α-cristobalite SiO2(101) surface with 4.9 single silanol groups per nm², band of the Si-O stretch of OH bonded to Si (mixed with the motion of the slab's own bonds; bend of OH bonded to Si; the higher in wavenumber of 2 such; 2 modes per cell) at the reacting site before the step O-MoCl4* + SiH4 → O-MoHCl3* + SiH3Cl (earlier: MoCl5 binds at O-H and loses Cl as HCl), simulation cell of 1.6 nm²
functional: r²SCAN+rVV10
average length of the stretching bonds: 1.623 Å
axial component of the bond's Cartesian interatomic force constant: 27.1 eV/Å²
band composition (share of the assigned motion): 53 %

β-Si3N4(0001) with 6.0 NH2/nm² and 6.0 NH/nm², band of the antisymmetric N-H stretch of NH2 bonded to Si (one mode per cell) at the reacting site after the step N-H* + HfI4 → N-HfI3* + HI, simulation cell of 1.5 nm²
functional: r²SCAN+rVV10
remark: the product may have lower forms
average length of the stretching bonds: 1.012 Å
axial component of the bond's Cartesian interatomic force constant: 41.7 eV/Å²